First-principles data

When CaLa2MgFe in P4/mmm is calculated with DFT (r2SCAN), the heat of formation is 0.17 eV per atom.